DFT results

compound  case  theory  remark  result
non-crystalline Ga-Zn oxide of metal composition Ga:Zn = 1:5  Ga atom (bonded to 4 O; 3.03 Å from the defect) at an O vacancy (charge 0; the missing O was bonded to 1 Ga and 3 Zn; nearest metals Zn at 1.4 Å, Zn at 1.8 Å, Zn at 1.9 Å, Ga at 3.0 Å and Zn at 3.4 Å)  LAK on r2SCAN geometries  such values missed their lab check; a learned potential made the glass; includes a lasting rearrangement of the glass  C_Q(⁷¹Ga) 26.1 MHz
amorphous 1:2:1 indium-gallium-zinc oxide  Ga atom (bonded to 4 O at 1.80 to 1.85 Å), no defects, quench #6  LAK on r2SCAN geometries  such values missed their lab check; a learned potential made the glass  C_Q(⁷¹Ga) -8.7 MHz
amorphous In-Ga oxide (In:Ga = 1:1)  Ga atom (bonded to 5 O at 1.90 to 2.09 Å), defect-free, quenched sample 6  r2SCAN with semicore states  such values missed their lab check; a learned potential made the glass  C_Q(⁷¹Ga) 16.8 MHz
amorphous Ga-Zn oxide (Ga:Zn = 1:1)  Ga atom (bonded to 4 O at 1.83 to 1.86 Å) (the lower in coupling of 2 such), defect-free, quenched sample 6  r2SCAN with semicore states  such values missed their lab check; a learned potential made the glass  C_Q(⁷¹Ga) -9.6 MHz
non-crystalline In-Ga oxide of metal composition In:Ga = 1:2  Ga atom (bonded to 4 O at 1.82 to 1.89 Å), no defects, quench #6  r2SCAN with semicore states  such values missed their lab check; a learned potential made the glass  C_Q(⁷¹Ga) 25.6 MHz
amorphous 2:1:1 indium-gallium-zinc oxide  Ga atom (bonded to 4 O; to 5 O without the defect; 3.07 Å from the defect) at an O vacancy holding two H (charge 0; as two H on metals; the missing O was bonded to 1 In, 2 Ga and 1 Zn; nearest metals Ga at 1.7 Å, Zn at 1.8 Å, In at 2.2 Å, Ga at 3.1 Å and In at 3.7 Å)  r²SCAN  such values missed their lab check; a learned potential made the glass  C_Q(⁷¹Ga) 20.6 MHz; electric field gradient asymmetry parameter 0.61
amorphous 4:1:1 indium-gallium-zinc oxide  Ga atom (bonded to 4 O at 1.83 to 1.94 Å), no defects, quench #6  r2SCAN with semicore states  such values missed their lab check; a learned potential made the glass; the sign means little, as η is near 1  C_Q(⁷¹Ga) 17.8 MHz
amorphous InGaZnO4 quenched at 270 K/ps  Ga atom (bonded to 4 O; 3.55 Å from the defect) at an O vacancy with one H 2.1 Å away (charge -1; as H on metal; the missing O was bonded to 1 Ga and 3 Zn; the metals nearest to the vacant site are Ga at 1.7 Å, Zn at 1.8 Å, Zn at 2.0 Å, Zn at 2.6 Å and Zn at 2.7 Å)  HSE06 on r2SCAN geometries  such values missed their lab check; a learned potential made the glass; it may ionize in a larger cell; metals trap two of the electrons, and in HSE06 such forms are almost never as stable as charge +1; includes a lasting rearrangement of the glass; the sign means little, as η is near 1  C_Q(⁷¹Ga) -13.4 MHz
amorphous Ga2O3  Ga atom (bonded to 4 O; 3.17 Å from the defect) at interstitial H (charge -1; as H on metal; nearest metals Ga at 1.7 Å, Ga at 1.9 Å, Ga at 2.8 Å, Ga at 3.2 Å and Ga at 3.3 Å)  r²SCAN  such values missed their lab check; a learned potential made the glass; usually not the lowest form at this charge  C_Q(⁷¹Ga) 20.1 MHz; electric field gradient asymmetry parameter 0.82
non-crystalline Ga-Zn oxide of metal composition Ga:Zn = 2:1  Ga atom (bonded to 4 O; to 5 O without the defect; 2.41 Å from the defect) at an O vacancy with one H 2.2 Å away (charge -1; as H on metal; the missing O was bonded to 2 Ga and 1 Zn; the metals nearest to the vacant site are Ga at 1.2 Å, Zn at 1.9 Å, Ga at 2.4 Å, Ga at 2.7 Å and Zn at 3.1 Å)  r²SCAN  such values missed their lab check; a learned potential made the glass; metals trap two of the electrons  C_Q(⁷¹Ga) 17.0 MHz; electric field gradient asymmetry parameter 0.32
amorphous In-Ga-Zn oxide (In:Ga:Zn = 2:1:2)  Ga atom (bonded to 4 O; 3.25 Å from the defect) at an O vacancy (charge +2; the missing O was bonded to 1 In and 3 Zn; nearest metals Zn at 1.9 Å, Zn at 2.4 Å, Zn at 2.4 Å, In at 2.6 Å and Zn at 3.1 Å)  LAK on r2SCAN geometries  such values missed their lab check; a learned potential made the glass  C_Q(⁷¹Ga) 12.2 MHz
amorphous 3:2:1 indium-gallium-zinc oxide  Ga atom (bonded to 4 O; 3.92 Å from the defect) at interstitial H (charge -1; as a hydroxyl; nearest metals Ga at 2.5 Å, In at 2.7 Å, In at 2.9 Å, In at 2.9 Å and In at 3.0 Å)  r²SCAN  such values missed their lab check; a learned potential made the glass; it may ionize in a larger cell; metals trap two of the electrons, and in HSE06 such forms are almost never as stable as charge +1; includes a lasting rearrangement of the glass  C_Q(⁷¹Ga) -19.4 MHz; electric field gradient asymmetry parameter 0.78